DFT results

RhIr2Si2 (No. 164) | r²SCAN | mean atoms-in-molecules (AIM) charge on Rh: -0.49 e | mean atoms-in-molecules (AIM) charge on Ir: -1.29 e | mean atoms-in-molecules (AIM) charge on Si: 1.53 e
Rb3CeSc2S6 (No. 12) | HSE | calculated smallest direct gap: 2.66 eV
Y2Ni4Ge3Sb (P-4m2) | r²SCAN | CIELAB lightness L*: 72 | CIE a*: 0.00 | CIELAB yellow-blue coordinate b*: 3 | chroma (C*ab): 3
LiTlY2S4 (No. 63) | r²SCAN | electron effective mass m*: 0.69 m₀
Ba2LaPtO6 (No. 225) | r²SCAN | cell volume per atom: 15.8 A^3/atom
ScMgPdGa (F-43m) | r²SCAN | Sc 3d partial density of states at the Fermi level per eV per Sc atom: 0.93 | Pd 4d partial density of states at the Fermi level per eV per Pd atom: 0.28 | Ga 4s partial density of states at the Fermi level per eV per Ga atom: 0.031 | Ga 4p partial density of states at the Fermi level per eV per Ga atom: 0.49
Ti5NbSn2 (I4/mmm) | r²SCAN | ρλ product along the least favorable axis: 27.5 ×10⁻¹⁶ Ω m²
YGaSn (No. 156) | r²SCAN | Y 4d partial density of states at the Fermi level per eV per Y atom: 0.077 | Ga 4s partial density of states at the Fermi level per eV per Ga atom: 0.006 | Ga 4p partial density of states at the Fermi level per eV per Ga atom: 0.022 | Sn 5s partial density of states at the Fermi level per eV per Sn atom: 0.004 | Sn 5p partial density of states at the Fermi level per eV per Sn atom: 0.034
Zr3Ru5Si2 (P4/mbm) | r²SCAN | per-atom electron population of the occupied Zr(4d) states: 2.8 | EF-referenced center of mass of the occupied Zr 4d partial DOS: -2.58 eV | per-atom electron population of the occupied Ru(4d) states: 7.4 | EF-referenced center of mass of the occupied Ru 4d partial DOS: -2.74 eV | per-atom electron population of the occupied Si(3p) states: 2.7 | EF-referenced center of mass of the occupied Si 3p partial DOS: -4.58 eV
RbRuS2 (No. 15) | r2SCAN+rVV10 | heat of formation: -0.78 eV per atom
RbLaBe2F8 (No. 148) | r2SCAN shifted to the HSE06 gap | RI (long-wavelength limit): 1.40 | optical dielectric constant: 1.97 | refractive index n (λ = 589 nm): 1.41 | long-wavelength refractive-index anisotropy: 0.000 | Δn(589 nm): 0.000 | Abbe number: 130
PaTa3O10 (No. 70) | r²SCAN | heat of formation: -3.30 eV per atom
EuNi5 (No. 191) | r²SCAN | CIELAB lightness L*: 83 | CIE a*: 0.00 | CIELAB yellow-blue coordinate b*: 3 | chroma (C*ab): 3
Ti6MoSb2 (No. 189) | r²SCAN | cell volume per atom: 18.2 A^3/atom
Sc2MgRh2 (No. 71) | r²SCAN | abs. cross section per particle volume (small sphere in water, 400–700 nm): 15 μm²/μm³ | abs. cross section per particle volume (small sphere in water, 700–1350 nm): 6.7 μm²/μm³
YAgPb (P-62m) | r²SCAN | ε2^inter(0.5 eV): 22 | ε2^inter(0.75 eV): 18 | ε2^inter(1 eV): 24 | ε2^inter(1.25 eV): 26 | ε2^inter(1.5 eV): 25 | ε2^inter(2 eV): 22